DFT results

crystal & case & functional & remark & desorption reaction energy [eV] \\
\hline
InN(0001) with H background coverage around the reaction site & reaction C2H5* → C2H5(g) (desorption of a radical) at a surface In atom, H on three top atoms in four, a neighbouring In bears H, 1.30 nm² cell & HSE06-D3(BJ)//r2SCAN+rVV10 & not checked against measurements & 2.28 \\